DFT results

According to PBEsol, rock-salt cadmium oxide has a net spin moment of 0.00 μB/atom.
At the r2SCAN level, Zr2W3Si in P4332 shows a net spin moment of 0.00 μB/atom.
According to r2SCAN, tetragonal aluminum antimonate in I41md, tetragonal has a net spin moment of 0.00 μB/atom.
At the r2SCAN level, D03 TaW3 shows a net spin moment of 0.00 μB/atom.
At the r2SCAN+rVV10 level, Tl7Ca2Cd12Te9F17 in P-4m2 shows a net spin moment of 0.00 μB/atom.
At the r2SCAN+rVV10 level, trigonal Ti3CN in P3m1, trigonal (remark: the magnetic order is undecided) shows a net spin moment of 0.00 μB/atom.
At the r2SCAN level, orthorhombic Sn7GeO16 in Immm, orthorhombic shows a net spin moment of 0.00 μB/atom.
According to r2SCAN, orthorhombic ScNiAl in Cmcm, orthorhombic has a net spin moment of 0.00 μB/atom.
According to r2SCAN, Hf6PtSb2 in P-62m has a net spin moment of 0.00 μB/atom.
At the r2SCAN level, Mg6CdZnO8 in P4/mmm shows a net spin moment of 0.00 μB/atom.
According to r2SCAN, orthorhombic KY2NiC5 in Pmn21, orthorhombic has a net spin moment of 0.00 μB/atom.
According to r2SCAN, HfTa5C4 in C2/m has a net spin moment of 0.00 μB/atom.
At the r2SCAN level, tetragonal Ca3ZnZr2Ti2O12 in P42/n, tetragonal shows a net spin moment of 0.00 μB/atom.
According to PBEsol, hexagonal Ho3Pt2Al4 in P-62m, hexagonal (remark: 4f moments left out) has a net spin moment of 0.00 μB/atom.
According to r2SCAN, orthorhombic Zr4InSi4 in Immm, orthorhombic has a net spin moment of 0.00 μB/atom.
According to r2SCAN, hexagonal tungsten carbide in P-6m2, hexagonal has a net spin moment of 0.00 μB/atom.
According to r2SCAN, trigonal CsZr2N3 in P-3m1, trigonal has a net spin moment of 0.00 μB/atom.
According to r2SCAN, rhombohedral Hf2B2C in R-3m, rhombohedral has a net spin moment of 0.00 μB/atom.
According to r2SCAN+rVV10, WTe3O12 in R-3 has a net spin moment of 0.00 μB/atom.
According to PBEsol, orthorhombic Ca4Sn3Ge in Pmm2, orthorhombic has a net spin moment of 0.00 μB/atom.
At the r2SCAN level, orthorhombic DyFeRuSiC in Amm2, orthorhombic (remark: 4f moments left out) shows a net spin moment of 0.00 μB/atom.
At the r2SCAN+rVV10 level, orthorhombic In2BrCl in Amm2, orthorhombic shows a net spin moment of 0.00 μB/atom.
According to r2SCAN, tetragonal Zn2GaTaN4 in I-42m, tetragonal has a net spin moment of 0.00 μB/atom.
According to r2SCAN, CaFe2O4-type CaCo2O4 has a net spin moment of 0.00 μB/atom.